Mo(110)-(2×1) with 0.5 ML of O in threefold hollow sites, C atom (bonded to 2 H, C and Al, and to Mo of the surface) of intact adsorbed AlEt3, areal coverage of 0.89 per square nanometer by PBEsol ΔSCF on r2SCAN+rVV10 geometries (remark: its lab check passed, but had no case like this; at best metastable, as a reacted form is lower) → core-level C 1s binding energy (from the Fermi level, calibrated to one measured line) 283.36 eV
(101) face of alpha-cristobalite SiO2 carrying 4.9 hydroxyls per square nanometre as single silanols, C atom (bonded to 3 H and Ga; one of 3 alike) of intact adsorbed GaMe3, areal coverage of 0.61 per square nanometer by PBEsol ΔSCF on r2SCAN+rVV10 geometries (remark: its lab check passed, but had no case like this) → core-level C 1s binding energy (from the vacuum level of the adsorbate-free surface, calibrated to one measured line) 288.88 eV
pristine monoclinic ZrO2(-111), C atom (bonded to 3 H and N; one of 5 alike) of intact adsorbed HfCp(NMe2)3, areal coverage of 0.75 per square nanometer by HSE06 ΔSCF on r2SCAN+rVV10 geometries (remark: its lab check passed, but had no case like this) → core-level C 1s binding energy (from the vacuum level of the adsorbate-free surface, calibrated to one measured line) 290.27 eV
Ir(111), with a quarter layer of O in fcc hollows (2×2), C atom (in CO; bonded to O, and to 3 Ir of the surface) of reacted Mo(CO)6 (split into C5MoO5 (on Ir and O) and CO (on Ir)), coverage 0.98 per nm² by PBEsol ΔSCF on r2SCAN+rVV10 geometries (remark: its lab check passed, but had no case like this; other products may be lower) → core-level C 1s binding energy (from the Fermi level, calibrated to one measured line) 285.64 eV
Si(100)-(2×1) with the dangling bond of every dimer atom saturated by one H, C atom (in C4F5; bonded to 2 C and F) of reacted hexafluorobutadiene (split into C4F5 (on Si) and F (on Si)), areal coverage of 0.85 per square nanometer by PBEsol ΔSCF on r2SCAN+rVV10 geometries (remark: its lab check passed, but had no case like this; other products may be lower) → core-level C 1s binding energy (from the vacuum level of the adsorbate-free surface, calibrated to one measured line) 292.01 eV
Ru(0001) (clean surface), C atom (in CH3; bonded to 3 H, and to 3 Ru of the surface) of the adsorbed product of the step GaMe3 → GaMe2* + Me*, areal coverage of 0.99 per square nanometer by r2SCAN ΔSCF on r2SCAN+rVV10 geometries (remark: its lab check passed, but had no case like this; the product may have lower forms) → core-level C 1s binding energy (from the Fermi level, calibrated to one measured line) 284.12 eV
hydroxylated α-Al2O3(0001), with 15.3 bridging OH per nm², C atom (in C4H12NSi; bonded to 2 H, N and C; one of 2 alike) of the adsorbed product of the step O-H* + SiH2(NEt2)2 → O-SiH2(NEt2)* + HNEt2, coverage 0.73 per nm² by PBEsol ΔSCF on r2SCAN+rVV10 geometries (remark: its lab check passed, but had no case like this; the product may have lower forms) → core-level C 1s binding energy (from the vacuum level of the adsorbate-free surface, calibrated to one measured line) 290.13 eV
non-crystalline HfO2 carrying 6.7 OH per nm² of surface, C atom (bonded to 2 H, C and S) of intact adsorbed EtSH, areal coverage of 0.84 per square nanometer by PBEsol ΔSCF on r2SCAN+rVV10 geometries (remark: its lab check passed, but had no case like this; one small patch, and a learned potential made the glass) → core-level C 1s binding energy (from the vacuum level of the adsorbate-free surface, calibrated to one measured line) 290.33 eV
pristine CoSi2(111) terminated by a complete Si–Co–Si triple layer, C atom (bonded to 3 C and Pt) of intact adsorbed Pt(MeCp)Me3, areal coverage of 0.91 per square nanometer by PBEsol ΔSCF on r2SCAN+rVV10 geometries (remark: its lab check passed, but had no case like this) → core-level C 1s binding energy (from the Fermi level, calibrated to one measured line) 285.19 eV
TiN(111) with a complete O monolayer at the would-be N positions and 1/3 ML of H bound to O, C atom (in C6H20N3Sn, which has no bond to the surface; bonded to 3 H and N; one of 6 alike) of reacted Sn(NMe2)4 (split into C6H20N3Sn (with H2 from the slab, with no bond to the surface) and C2H7N (with H from the slab, with no bond to the surface)), areal coverage of 1.08 per square nanometer by PBEsol ΔSCF on r2SCAN+rVV10 geometries (remark: its lab check passed, but had no case like this; an idealized termination; other products may be lower; the hole is probably overscreened in this small cell) → core-level C 1s binding energy (from the Fermi level, calibrated to one measured line) 286.40 eV
W(110) (clean surface), C atom (in C3H9Si; bonded to 3 H and Si) of the adsorbed product of the step SiMe3(NMe2) → SiMe3* + NMe2*, areal coverage of 0.88 per square nanometer by PBEsol ΔSCF on r2SCAN+rVV10 geometries (remark: its lab check passed, but had no case like this; the product may have lower forms) → core-level C 1s binding energy (from the Fermi level, calibrated to one measured line) 283.91 eV
gaseous benzaldehyde, C atom (bonded to 3 C), molecule in isolation by HSE06 ΔSCF on r2SCAN+rVV10 geometries → core-level C 1s binding energy (from the vacuum level, calibrated to one measured line) 290.83 eV, core-level C 1s binding-energy shift (relative to C bonded to 4 H in gaseous CH4) -0.01 eV
bare β-Si3N4(0001), C atom (bonded to H and 2 C, and to N of the surface) of intact adsorbed pyridine, coverage 0.67 per nm² by HSE06 ΔSCF on r2SCAN+rVV10 geometries (remark: its lab check passed, but had no case like this; the surface is metastable, as it has a lower form) → core-level C 1s binding energy (from the vacuum level of the adsorbate-free surface, calibrated to one measured line) 291.61 eV
Cu(111) (clean surface), C atom (bonded to 3 H and N; one of 2 alike) of intact adsorbed 1,3-dimethylimidazol-2-ylidene, areal coverage of 1.14 per square nanometer by RPBE ΔSCF on r2SCAN+rVV10 geometries (remark: its lab check passed, but had no case like this; the hole is probably overscreened in this small cell) → core-level C 1s binding energy (from the Fermi level, calibrated to one measured line) 286.21 eV
Si0.5Ge0.5(100) surface with OH bound to the Si atom and H to the Ge atom of each dimer, on alternating sides of the row, C atom (in C2H4O2; bonded to 2 O and C, and to Ge of the surface) of reacted acetic acid (inserted into a surface Ge-Si bond), areal coverage of 0.82 per square nanometer by HSE06 ΔSCF on r2SCAN+rVV10 geometries (remark: one random arrangement of the alloy; other products may be lower) → core-level C 1s binding energy (from the vacuum level of the adsorbate-free surface, calibrated to one measured line) 291.88 eV
gaseous toluene, C atom (bonded to 3 H and C), molecule in isolation by PBEsol ΔSCF on r2SCAN+rVV10 geometries → core-level C 1s binding energy (from the vacuum level, calibrated to one measured line) 290.68 eV, core-level C 1s binding-energy shift (relative to C bonded to 4 H in gaseous CH4) -0.16 eV
bare, unpassivated (110) GaAs, C atom (bonded to 3 H and C) of intact adsorbed EtSH, areal coverage of 0.74 per square nanometer by r2SCAN ΔSCF on r2SCAN+rVV10 geometries (remark: its lab check passed, but had no case like this) → core-level C 1s binding energy (from the vacuum level of the adsorbate-free surface, calibrated to one measured line) 290.36 eV
gaseous trimethyl(trimethylphosphine)gold (AuMe3(PMe3)), C atom (bonded to 3 H and Au; one of 3 alike), isolated molecule by RPBE ΔSCF on r2SCAN+rVV10 geometries (remark: its lab check passed, but lacked some of these elements) → core-level C 1s binding energy (from the vacuum level, calibrated to one measured line) 288.62 eV, core-level C 1s binding-energy shift (relative to C bonded to 4 H in gaseous CH4) -2.22 eV
bare, unpassivated (110) InP, C atom (bonded to 2 H, O and C) of intact adsorbed EtOH, areal coverage of 0.68 per square nanometer by HSE06 ΔSCF on r2SCAN+rVV10 geometries (remark: its lab check passed, but had no case like this) → core-level C 1s binding energy (from the vacuum level of the adsorbate-free surface, calibrated to one measured line) 291.82 eV
clean β-Ga2O3(010) surface, C atom (in C5H7O2; bonded to 3 H and C; one of 2 alike) of reacted acetylacetone (enol) (split into C5H7O2 (on Ga) and H (on O)), areal coverage of 0.73 per square nanometer by HSE06 ΔSCF on r2SCAN+rVV10 geometries (remark: its lab check passed, but had no case like this; the surface is metastable, as it has a lower form; other products may be lower) → core-level C 1s binding energy (from the vacuum level of the adsorbate-free surface, calibrated to one measured line) 291.14 eV
bare, unpassivated (110) RuAl, C atom (in CH3Zn; bonded to 3 H and Zn) of reacted ZnMe2 (split into CH3Zn (on Ru) and CH3 (on Al and Ru)), areal coverage of 1.00 per square nanometer by PBEsol ΔSCF on r2SCAN+rVV10 geometries (remark: its lab check passed, but had no case like this; other products may be lower) → core-level C 1s binding energy (from the Fermi level, calibrated to one measured line) 283.08 eV
bare C54-TiSi2(001), C atom (bonded to 3 H and C, and to Ti of the surface; one of 2 alike) of intact adsorbed GaEt3, coverage 0.64 per nm² by r2SCAN ΔSCF on r2SCAN+rVV10 geometries (remark: its lab check passed, but had no case like this; the thin slab distorts; the surface is metastable, as it has a lower form; at best metastable, as a reacted form is lower) → core-level C 1s binding energy (from the Fermi level, calibrated to one measured line) 285.00 eV
gaseous tert-butylamine (tBuNH2), C atom (bonded to N and 3 C), molecule in isolation by PBEsol ΔSCF on r2SCAN+rVV10 geometries → core-level C 1s binding energy (from the vacuum level, calibrated to one measured line) 291.61 eV, core-level C 1s binding-energy shift (relative to C bonded to 4 H in gaseous CH4) 0.77 eV
bare amorphous InGaZnO4, C atom (bonded to 3 H and Ga, and to Zn of the surface) of intact adsorbed GaMe3, coverage 0.86 per nm² by r2SCAN ΔSCF on r2SCAN+rVV10 geometries (remark: its lab check passed, but had no case like this; one small patch, and a learned potential made the glass; at best metastable, as a reacted form is lower) → core-level C 1s binding energy (from the vacuum level of the adsorbate-free surface, calibrated to one measured line) 289.58 eV
AlN(0001) slab with a mixed top termination of 75% Al–NH2 and 25% Al–NH3, C atom (in C5HF6O2, which has no bond to the surface; bonded to 3 F and C; one of 2 alike) of reacted hexafluoroacetylacetone (enol) (split into C5HF6O2 (with no bond to the surface) and H (on N)), areal coverage of 1.00 per square nanometer by HSE06 ΔSCF on r2SCAN+rVV10 geometries (remark: its lab check passed, but had no case like this; the slab has an unscreened polarization field; the slab's own field lowers the top's lines by roughly 0.55 eV against the substrate's; other products may be lower) → core-level C 1s binding energy (from the vacuum level of the adsorbate-free surface, calibrated to one measured line) 296.13 eV
amorphous Al2O3 on amorphous InGaZnO4, added C atom (bonded to 1 H at 1.09 Å and 3 O at 1.39 to 1.42 Å; 0.6 Å into the amorphous InGaZnO4 from the interface) at C on O's site with added H (charge +4; spin moment 1 μB; 0.4 Å into the amorphous InGaZnO4 from the interface) in a stack by r2SCAN ΔSCF on HSE06 geometries (remark: atoms' shifts narrowly missed their lab check; one small model of the interface; the mean of any spin-split line; includes a wider rearrangement of the stack; atoms move off their sites; a lower structure may be missing) → core-level C 1s binding energy (from the valence band maximum of amorphous InGaZnO4, calibrated to one measured line) 287.87 eV
gaseous 3-hexyne, C atom (bonded to 2 C; one of 2 alike), isolated molecule by r2SCAN ΔSCF on r2SCAN+rVV10 geometries → core-level C 1s binding energy (from the vacuum level, calibrated to one measured line) 289.80 eV, core-level C 1s binding-energy shift (relative to C bonded to 4 H in gaseous CH4) -1.04 eV, initial-state part of the C 1s shift (relative to C bonded to 4 H in gaseous CH4) 0.12 eV, final-state (screening) part of the C 1s shift (relative to C bonded to 4 H in gaseous CH4) -1.16 eV
ZnO(0001) (wurtzite, hydroxylated, 5.6 bridging OH/nm²), C atom (in CH3O3S; bonded to 3 H and S) of the adsorbed product of the step OH* + MeSO3H → O3SMe* + H2O, areal coverage of 0.92 per square nanometer by PBEsol ΔSCF on r2SCAN+rVV10 geometries (remark: its lab check passed, but had no case like this; the slab has an unscreened polarization field; the slab's own field lowers the top's lines by roughly 0.2 eV against the substrate's; the product may have lower forms) → core-level C 1s binding energy (from the vacuum level of the adsorbate-free surface, calibrated to one measured line) 289.97 eV
bare (010) surface of NiSi (space group Pnma, b < a and b < c), C atom (in CH3; bonded to 3 H, and to Si of the surface) of reacted AlMe2Cl (split into CH3AlCl (on Ni and Si) and CH3 (on Si)), areal coverage of 0.89 per square nanometer by RPBE ΔSCF on r2SCAN+rVV10 geometries (remark: its lab check passed, but had no case like this; the thin slab distorts; the surface is metastable, as it has a lower form; other products may be lower) → core-level C 1s binding energy (from the Fermi level, calibrated to one measured line) 283.58 eV
gaseous N,N'-diisopropylacetamidine (HiPr-amd), C atom (bonded to 3 H and C; C-C 1.51 Å), molecule in isolation by r2SCAN ΔSCF on r2SCAN+rVV10 geometries → core-level C 1s binding energy (from the vacuum level, calibrated to one measured line) 290.74 eV, core-level C 1s binding-energy shift (relative to C bonded to 4 H in gaseous CH4) -0.10 eV, initial-state part of the C 1s shift (relative to C bonded to 4 H in gaseous CH4) 0.69 eV, final-state (screening) part of the C 1s shift (relative to C bonded to 4 H in gaseous CH4) -0.79 eV